## Co2ScAl3O8 in R-3m
r2SCAN+U results
compression modulus: 192 GPa

## BaHgPF in P4/nmm
r2SCAN+rVV10 results
net magnetic moment μ: 0.00 Bohr magnetons per atom

## MoSi2O7 in Ima2
r2SCAN+U results
E_form: -2.59 eV atom⁻¹

## 2H-barium manganite in P63/mmc
r2SCAN+U results
surface energy weighted by Wulff facet area fractions: 0.81 J m⁻²
percentage of total facet area from the dominant form in the equilibrium morphology: 68 %
flatness of the Wulff construction: 1
elongation of the crystal's equilibrium form: 2.13
Wulff shape sphericity Ψ: 0.86
formation energy at a particle size of 5 nm: -2.443 eV atom⁻¹

## Y2RuRh(110) surface in Fm-3m
RPBE results
remark: on (110), next to Ru and Y
DFT-RPBE energy of side-by-side CH4 dissociation products: -0.72 eV

## Zn2VF6 in P42/mnm, (101) surface, slab: large
the study of adsorption in HSE06 (starting from r2SCAN's structures) results
hydrogen adsorption energy calculated with the HSE06 hybrid functional: 0.39 eV

## Tl4Zr2Si3O12 in R-3c
r²SCAN results
E_form: -2.55 eV atom⁻¹

## Zr3W2N6 in R-3m
r²SCAN results
density: 9.26 g/cm3
cohesive energy (E_coh): 6.60 eV atom⁻¹
N(EF): 0.40 per eV per atom

## InGaF4 in Cmcm
r²SCAN results
density: 4.57 g/cm3
formation energy ΔEcp relative to the most competing phases: 29 meV/atom
cohesive energy (E_coh): 3.99 eV atom⁻¹

## ReIr3Pt2 in P2/m
r²SCAN results
calculated bandgap energy: 0.00 eV

## ZnZrF6 (zinc hexafluorozirconate) in R-3
HSE results
calculated bandgap energy: 8.50 eV

## ordered Sc0.0625Ga0.9375N in I-43m
the study of doping limits (r2SCAN, against HSE06's band edges) results
p-type pinning energy relative to the VBM: 0.27 eV
n-type doping limit (E_CBM − EF): -1.01 eV

## Hf3Cd2N2 in R-3m
r²SCAN results
V/N: 15.8 Å^3/atom

## Mn3Ge2 in R-3m
r²SCAN results
net magnetic moment μ: 0.00 Bohr magnetons per atom

## Ac4FeAl3O12 in R-3m
r2SCAN+U results
compression modulus: 197 GPa

## Tl2ThF6 in P-62m
HSE results
calculated minimum direct band gap: 4.71 eV
calculated band gap with SOC: 4.55 eV

## Pt14AlGe in P4/mmm
r²SCAN results
net magnetic moment μ: 0.00 Bohr magnetons per atom

## half-Heusler TiCoSn(210) surface
r²SCAN results
specific surface energy: 1.57 J m⁻²

## LaFe4P2 in P42/mnm
r²SCAN results
V/N: 14.9 Å^3/atom

## TaSe2 (tantalum diselenide) in P-62c
r2SCAN+rVV10 results
density: 8.11 g/cm3
formation energy ΔEcp relative to the most competing phases: 14 meV/atom
cohesive energy (E_coh): 5.50 eV atom⁻¹
N(EF): 0.49 per eV per atom
experiment: TaSe2 (2H, P63/mmc): density 8.669 g/cm³

## Al16Ti7OsO40 in Pmm2
HSE results
remark: the magnetic order is undecided
largest atom-resolved magnetic moment: 0.97 Bohr magnetons
saturation magnetisation μ_0M_s: 0.04 T

## FeNi4Al in P4/mmm
r²SCAN results
E_form: -0.30 eV atom⁻¹

## Ba2Ca2Cu2Ga2O6SeS in Pmma
HSE06+D3 results
V/N: 14.8 Å^3/atom

## Y4Zr3Ta4C8 in C2/m
r²SCAN results
V/N: 16.1 Å^3/atom